Simulation summary

| Formula | Space group | Case | Functional | Remark | Result | experimental value |
|---|---|---|---|---|---|---|
| 4H-carborundum | - | native C interstitial, net spin 1 μB at charge +1 and 2 μB at charge 0 | DD-r2SCAN | the spin is unsure | trap level E_t − E_v (0/+) 1.60 eV; trap depth E_c − E_t (0/+) 1.90 eV | - |
| α-aluminum(III) oxide | - | Ce-for-Al substitution | DD-RSH-CAM | less sure for a partly filled d or f shell; the carriers may be the host's own; a charge may not be stable; the host's gap may be too wide; not checked against measurements | trap level E_t − E_v (+/2+) 1.45 eV; trap depth E_c − E_t (+/2+) 8.53 eV | - |
| N on O's site in amorphous In-Ga oxide (In:Ga = 2:1) | - | at an O site originally bonded to Ga at 1.86 Å, Ga at 1.94 Å, In at 2.26 Å | HSE06 | a learned potential made the glass; not checked against measurements, and a related check on crystals missed; one site in one model | trap level E_t − E_v (−/+) 1.88 eV | - |
| zinc-blende ZnSe | F-43m | interstitial Ti | DD-RSH-CAM | a lower state may be missing; less sure for a partly filled d or f shell; a charge may not be stable; this method missed its lab check | trap level E_t − E_v (2+/3+) 0.20 eV; trap depth E_c − E_t (2+/3+) 2.88 eV | - |
| substitutional Hf on the W site next to S vacancy in freestanding 2H-WS2 monolayer | - | - | HSE06 | depends on the cell's size; such values missed their lab check | trap level E_t − E_v (0/+) -0.15 eV; trap depth E_c − E_t (0/+) 2.51 eV; ε(+1/0) vs. vacuum -6.26 eV | - |
| one W adatom on the Se-terminated face of free-standing Janus WSSe monolayer (2H phase) | - | - | r2SCAN+rVV10 with spin–orbit coupling | the same atoms are lower as another defect; such values missed their lab check | trap level E_t − E_v (0/+) 0.07 eV; trap depth E_c − E_t (0/+) 1.51 eV; ε(+1/0) vs. vacuum -5.36 eV; trap level E_t − E_v (−/0) 1.78 eV; trap depth E_c − E_t (−/0) -0.20 eV; ε(0/-1) vs. vacuum -3.64 eV | - |
| dizinc stannate | P4_122 | Au-for-Zn substitution, on the 4c site with 4 O neighbours at a mean 1.99 Å | G0W0@r2SCAN + r2SCAN relaxation energies | spin-orbit coupling matters here, and is left out; less sure for a partly filled d or f shell; the host's gap may be too narrow; not converged with the cell's size; not checked against measurements | trap level E_t − E_v (−/0) 2.35 eV | - |
| α-quartz silicon(IV) oxide | P3_221 | H–Mg defect pair (H_{i}–Mg_{Si}), net spin 1 μB at charge +2 and 0 μB at charge +1 | r2SCAN | it has rearranged away from the named sites; the same atoms are lower as another defect; one charge would lose its carrier to a band; this method missed its lab check | trap level E_t − E_v (+/2+) -0.30 eV; trap depth E_c − E_t (+/2+) 6.91 eV | - |
| an adatom of F on the S face on free-standing monolayer MoSSe (Janus 2H) | - | - | dielectric-dependent range-separated hybrid r2SCAN | such values missed their lab check | trap level E_t − E_v (0/+) 1.19 eV; trap depth E_c − E_t (0/+) 1.40 eV; ε(+1/0) vs. vacuum -5.14 eV; trap level E_t − E_v (−/0) 1.77 eV; trap depth E_c − E_t (−/0) 0.82 eV; ε(0/-1) vs. vacuum -4.57 eV | - |
| Br_Se in free-standing monolayer 2H-MoSe2 | - | - | r2SCAN+rVV10 | such values missed their lab check | trap level E_t − E_v (0/+) 1.01 eV; trap depth E_c − E_t (0/+) 0.56 eV; ε(+1/0) vs. vacuum -4.57 eV; trap level E_t − E_v (−/0) 1.73 eV; trap depth E_c − E_t (−/0) -0.16 eV; ε(0/-1) vs. vacuum -3.85 eV | - |
| β-Si3N4 | P63/m | Fe on Si's site | HSE06 | less sure for a partly filled d or f shell; the host's gap may be too narrow; this method missed its lab check | trap level E_t − E_v (−/0) 0.61 eV; trap depth E_c − E_t (−/0) 5.15 eV; trap level E_t − E_v (2−/−) 3.70 eV; trap depth E_c − E_t (2−/−) 2.06 eV | - |
| hafnium zirconate | Pc | Mg-for-Hf substitution, an ordered alloy, in its lowest form at each charge | HSE06 | not checked against measurements | trap level E_t − E_v (2−/−) 1.09 eV; ∂(ε(-1/-2) − E_VBM)/∂P 6 meV/GPa; linear pressure coefficient of E_CBM − ε(-1/-2) 5 meV/GPa | - |
| zircon-type hafnium(IV) silicate | - | P interstitial defect | HSE06 | a lower state may be missing; the host's gap may be too narrow; this method missed its lab check | trap level E_t − E_v (+/3+) 3.77 eV; trap depth E_c − E_t (+/3+) 3.45 eV; trap level E_t − E_v (−/+) 4.36 eV; trap depth E_c − E_t (−/+) 2.86 eV; trap level E_t − E_v (3−/−) 5.24 eV; trap depth E_c − E_t (3−/−) 1.97 eV | - |
| wurtzite GaN | P63mc | Re on Ga's site, in its lowest form at each charge | HSE06 | not checked against measurements | trap level E_t − E_v (0/+) 2.86 eV; ∂(ε(+1/0) − E_VBM)/∂P 0 meV/GPa; linear pressure coefficient of E_CBM − ε(+1/0) 38 meV/GPa | - |
| anosovite-type tritantalum pentanitride | - | As-for-Ta substitution, on the 8f site with 6 N neighbours at a mean 2.09 Å | G0W0@r2SCAN + r2SCAN relaxation energies | a lower state may be missing; a charge may not be stable; not converged with the cell's size; not checked against measurements | trap level E_t − E_v (2−/0) 1.69 eV | - |
| B-ditantalum pentoxide | - | Mo interstitial defect | DD-RSH-CAM | a lower state may be missing; less sure for a partly filled d or f shell; an unsure finite-size correction; this method missed its lab check | trap level E_t − E_v (5+/6+) 2.20 eV; trap depth E_c − E_t (5+/6+) 3.45 eV | - |
| intralayer interstitial Si in free-standing monolayer MoS2 (2H phase) | - | - | r2SCAN+rVV10 with spin–orbit coupling | the same atoms are lower as another defect; such values missed their lab check | trap level E_t − E_v (0/+) 0.12 eV; trap depth E_c − E_t (0/+) 1.61 eV; ε(+1/0) vs. vacuum -6.01 eV; trap level E_t − E_v (−/0) 1.88 eV; trap depth E_c − E_t (−/0) -0.15 eV; ε(0/-1) vs. vacuum -4.24 eV | - |
| zincblende GeSi | - | Ta interstitial defect | HSE06 | a lower state may be missing; spin-orbit coupling matters here, and is left out; less sure for a partly filled d or f shell; a charge may not be stable; this method missed its lab check | trap level E_t − E_v (+/2+) 0.16 eV; trap depth E_c − E_t (+/2+) 0.93 eV | - |
| diamond cubic Si | Fd-3m | interstitial Cu, net spin 0 μB at charge +1 and 1 μB at charge 0 | DD-r2SCAN | - | trap level E_t − E_v (0/+) 0.96 eV; trap depth E_c − E_t (0/+) 0.19 eV | Si (Fd-3m): defect level below the conduction band 0.15 eV (for Cu, donor, interstitial Cu) |
| Ru atom dissolved interstitially in amorphous GeSe2 | - | mean over cells' lowest sites | r2SCAN | not checked against measurements; a learned potential made the glass; the guest binds to a flaw of the glass in some cells; an electronic state is unsure; inside a band | trap level E_t − E_v (+/2+) -0.21 eV | - |
| zincblende gallium monophosphide | F-43m | Ta-for-Ga substitution | HSE06 | spin-orbit coupling matters here, and is left out; less sure for a partly filled d or f shell; a charge may not be stable | trap level E_t − E_v (+/2+) 0.27 eV; trap depth E_c − E_t (+/2+) 1.99 eV | - |
| free-standing InSe monolayer with an Pd adatom | - | - | r2SCAN+rVV10 with spin–orbit coupling | such values missed their lab check | trap level E_t − E_v (0/+) -0.17 eV; trap depth E_c − E_t (0/+) 2.22 eV; ε(+1/0) vs. vacuum -6.41 eV; trap level E_t − E_v (−/0) 2.40 eV; trap depth E_c − E_t (−/0) -0.35 eV; ε(0/-1) vs. vacuum -3.84 eV | - |
| wurtzite cadmium(II) selenide | P6_3mc | C interstitial defect | r2SCAN+rVV10 with HSE06 band edges | a lower state may be missing; spin-orbit coupling matters here, and is left out; a charge may not be stable | trap level E_t − E_v (2+/3+) 0.14 eV; trap depth E_c − E_t (2+/3+) 1.44 eV; trap level E_t − E_v (+/2+) 0.32 eV; trap depth E_c − E_t (+/2+) 1.26 eV | - |
| Au atom dissolved interstitially in amorphous As2Se3 | - | mean over cells' lowest sites | r2SCAN+rVV10 on r2SCAN geometries | not checked against measurements; a learned potential made the glass; the guest binds to a flaw of the glass in some cells | trap level E_t − E_v (−/+) 0.64 eV | - |